Computed values

- α-cristobalite SiO2(101) slab with single (Q3) silanols at a coverage of 4.9 nm⁻², C atom (in a molecule with no bond to the surface; bonded to 3 H and O; one of 3 alike) of intact adsorbed B(OMe)3, coverage 0.61 per nm²: PBEsol ΔSCF on r2SCAN+rVV10 geometries (remark: its lab check passed, but had no case like this) C 1s binding energy (referenced to the vacuum level of the adsorbate-free surface, calibrated to one measured line) 292.31 eV
- aminated monoclinic HfO2(001), with 3.8 bridging NH2 and 3.8 bridging OH per nm², C atom (bonded to 3 H and C; C-C 1.50 Å) of intact adsorbed acetylacetone (enol), coverage 0.95 per nm²: r2SCAN ΔSCF on r2SCAN+rVV10 geometries (remark: its lab check passed, but had no case like this; the surface is metastable, as it has a lower form; at best metastable, as a reacted form is lower) C 1s binding energy (referenced to the vacuum level of the adsorbate-free surface, calibrated to one measured line) 290.27 eV